Simulation summary

PBEsol ΔSCF on r2SCAN+rVV10 geometries gives a C atom (in C2H6GaO3; bonded to 2 H, O and Ga) of the adsorbed product of the step O-GaMe2* + O3 → O-GaMe(CH2-OOOH)* (earlier: GaMe3 binds at O-H and loses Me as CH4) on α-cristobalite SiO₂ (101) with silanol number α_OH = 4.9 nm⁻² (single silanols) (areal coverage of 0.61 per square nanometer) (remark: not checked against measurements; the product may have lower forms) a C 1s XPS chemical shift vs. gas-phase Ga(CH3)3 (C bonded to 3 H and Ga) of 1.12 eV.
PBEsol ΔSCF on r2SCAN+rVV10 geometries predicts that a C atom (in C9H9O3Ru; bonded to 2 H and C, and to Ru of the surface) of the adsorbed product of the step Ru(dmbd)(CO)3 → C9H9O3Ru* + H* (Ru(dmbd)(CO)3 dissociates at a C-H bond of one of the diene's methyls; dmbd = 2,3-dimethylbutadiene) on bare Ru(0001) (coverage 0.99 per nm²) (remark: not checked against measurements; the product may have lower forms) has a core-level C 1s binding-energy shift (relative to C bonded to 2 H, C and Ru in gaseous Ru(dmbd)(CO)3, after adding the adsorbate-free surface's work function) of -1.15 eV.
HSE06 ΔSCF on r2SCAN+rVV10 geometries gives a C atom (bonded to 2 H, C and Ga, and to Hf of the surface) of intact adsorbed GaEt3 on bare monoclinic HfO2(-111) (coverage 0.76 per nm²) (remark: not checked against measurements) a core-level C 1s binding-energy shift (relative to C bonded to 2 H, C and Ga in gaseous GaEt3) of -0.74 eV.